Computed values

amorphous indium gallium oxide with an atomic In:Ga ratio of 1:2, Ga atom (bonded to 5 O; 3.93 Å from the defect) at an O vacancy holding one H (charge -1; as H on metal; the missing O was bonded to 3 In and 1 Ga; nearest metals Ga at 1.8 Å, In at 2.2 Å, In at 2.4 Å, In at 2.7 Å and Ga at 2.8 Å) by r2SCAN (remark: such values missed their lab check; a learned potential made the glass; metals trap two of the electrons, and in HSE06 such forms are almost never as stable as charge +1; includes a lasting rearrangement of the glass) => quadrupole coupling C_Q of ⁷¹Ga -26.8 MHz, field-gradient asymmetry η 0.73
amorphous Ga-Zn oxide (Ga:Zn = 5:1), Ga atom (bonded to 4 O at 1.83 to 1.87 Å) (the 2nd highest in coupling of 3 such), defect-free, quenched sample 7 by r2SCAN with semicore states (remark: such values missed their lab check; a learned potential made the glass) => quadrupole coupling C_Q of ⁷¹Ga -9.5 MHz
amorphous phase of In-Ga-Zn-O with 2:3:1 cation stoichiometry, Ga atom (with a share of the trapped electrons; neighbours O at 1.86, 1.92, 2.01 and 2.35 Å; nearest metal In at 2.76 Å; 3.54 Å from the defect) at an O vacancy holding one H (charge -1; as H on metal; the missing O was bonded to 2 In, 1 Ga and 1 Zn; nearest metals In at 2.1 Å, Zn at 2.1 Å, Ga at 2.3 Å, In at 2.9 Å and Ga at 3.4 Å) by r2SCAN (remark: such values missed their lab check; a learned potential made the glass; it may ionize in a larger cell; metals trap two of the electrons, and in HSE06 such forms are almost never as stable as charge +1) => quadrupole coupling C_Q of ⁷¹Ga -9.4 MHz, field-gradient asymmetry η 0.58
amorphous indium gallium oxide with an atomic In:Ga ratio of 2:1, Ga atom (bonded to 4 O; 4.00 Å from the defect) at interstitial H (charge -1; as H on metal; nearest metals In at 1.7 Å, In at 2.7 Å, In at 2.9 Å, In at 3.3 Å and In at 3.4 Å) by r2SCAN (remark: such values missed their lab check; a learned potential made the glass; usually not the lowest form at this charge; includes a lasting rearrangement of the glass) => quadrupole coupling C_Q of ⁷¹Ga 25.8 MHz, field-gradient asymmetry η 0.69
amorphous In-Ga oxide (In:Ga = 1:5), Ga atom (bonded to 5 O; 3.26 Å from the defect) at interstitial H (charge -1; as H on metal; nearest metals Ga at 1.6 Å, In at 2.1 Å, Ga at 3.0 Å, Ga at 3.0 Å and Ga at 3.3 Å) by LAK on r2SCAN geometries (remark: such values missed their lab check; a learned potential made the glass; usually not the lowest form at this charge) => quadrupole coupling C_Q of ⁷¹Ga -10.4 MHz
amorphous In-Ga-Zn oxide (In:Ga:Zn = 1:2:1), Ga atom (bonded to 4 O; 3.53 Å from the defect) at interstitial H (charge +1; as a hydroxyl; nearest metals Ga at 2.5 Å, In at 2.7 Å, In at 3.0 Å, Zn at 3.0 Å and Ga at 3.1 Å) by LAK on r2SCAN geometries (remark: such values missed their lab check; a learned potential made the glass) => quadrupole coupling C_Q of ⁷¹Ga 8.4 MHz
amorphous phase of In-Ga-Zn-O with 1:4:1 cation stoichiometry, Ga atom (bonded to 4 O at 1.78 to 1.90 Å), quenched, defect-free, sample ID 4 by LAK on r2SCAN geometries (remark: such values missed their lab check; a learned potential made the glass; the sign means little, as η is near 1) => quadrupole coupling C_Q of ⁷¹Ga -22.5 MHz
amorphous gallium zinc oxide with an atomic Ga:Zn ratio of 2:1, Ga atom (bonded to 4 O; 3.24 Å from the defect) at interstitial H (charge -1; as H on metal; nearest metals Zn at 1.6 Å, Zn at 1.7 Å, Zn at 2.8 Å, Ga at 3.0 Å and Zn at 3.1 Å) by LAK on r2SCAN geometries (remark: such values missed their lab check; a learned potential made the glass; usually not the lowest form at this charge) => quadrupole coupling C_Q of ⁷¹Ga 18.3 MHz
amorphous indium gallium oxide with an atomic In:Ga ratio of 1:1, Ga atom (bonded to 5 O; 3.39 Å from the defect) at an O vacancy holding one H (charge +1; as H on metal; the missing O was bonded to 1 In and 2 Ga; nearest metals Ga at 1.6 Å, In at 2.2 Å, Ga at 2.8 Å, In at 3.4 Å and Ga at 3.6 Å) by r2SCAN (remark: such values missed their lab check; a learned potential made the glass; includes a lasting rearrangement of the glass) => quadrupole coupling C_Q of ⁷¹Ga 18.8 MHz, field-gradient asymmetry η 0.75
amorphous gallium zinc oxide with an atomic Ga:Zn ratio of 1:1, Ga atom (bonded to 4 O; 2.41 Å from the defect) at interstitial H (charge +1; as a hydroxyl; nearest metals Ga at 2.4 Å, Zn at 2.4 Å, Ga at 3.0 Å, Zn at 3.1 Å and Zn at 3.5 Å) by LAK on r2SCAN geometries (remark: such values missed their lab check; a learned potential made the glass; the sign means little, as η is near 1) => quadrupole coupling C_Q of ⁷¹Ga 16.4 MHz
amorphous indium gallium oxide with an atomic In:Ga ratio of 3:1, Ga atom (bonded to 4 O; 3.59 Å from the defect) at an O vacancy (charge 0; the missing O was bonded to 2 In and 1 Ga; nearest metals In at 1.9 Å, In at 2.1 Å, Ga at 2.1 Å, In at 3.4 Å and In at 3.5 Å) by r2SCAN (remark: such values missed their lab check; a learned potential made the glass; it may ionize in a larger cell; the sign means little, as η is near 1) => quadrupole coupling C_Q of ⁷¹Ga 16.8 MHz, field-gradient asymmetry η 0.91
amorphous phase of In-Ga-Zn-O with 3:2:1 cation stoichiometry, Ga atom (bonded to 5 O; to 6 O without the defect; 2.82 Å from the defect) at an O vacancy with one H 2.3 Å away (charge -1; as H on metal; the missing O was bonded to 2 In and 2 Ga; the metals nearest to the vacant site are In at 1.8 Å, Ga at 2.2 Å, In at 2.4 Å, Ga at 2.4 Å and In at 2.8 Å) by r2SCAN (remark: such values missed their lab check; a learned potential made the glass; metals trap two of the electrons, and in HSE06 such forms are almost never as stable as charge +1) => quadrupole coupling C_Q of ⁷¹Ga 26.4 MHz, field-gradient asymmetry η 0.15
am-Ga₂O₃, Ga atom (bonded to 4 O; to 5 O without the defect; 3.56 Å from the defect) at interstitial H (charge -1; as a hydroxyl; nearest metals Ga at 2.4 Å, Ga at 2.4 Å, Ga at 2.9 Å, Ga at 3.3 Å and Ga at 3.4 Å) by HSE06 on r2SCAN geometries (remark: such values missed their lab check; a learned potential made the glass; metals trap two of the electrons; includes a lasting rearrangement of the glass) => quadrupole coupling C_Q of ⁷¹Ga 7.3 MHz
amorphous In-Ga-Zn oxide (In:Ga:Zn = 1:3:6), Ga atom (bonded to 4 O; 3.34 Å from the defect) at an O vacancy (charge 0; the missing O was bonded to 1 Ga and 3 Zn; nearest metals Zn at 1.4 Å, Ga at 1.6 Å, Zn at 2.4 Å, Zn at 2.6 Å and Zn at 3.3 Å) by HSE06 on r2SCAN geometries (remark: such values missed their lab check; a learned potential made the glass; includes a lasting rearrangement of the glass) => quadrupole coupling C_Q of ⁷¹Ga 16.4 MHz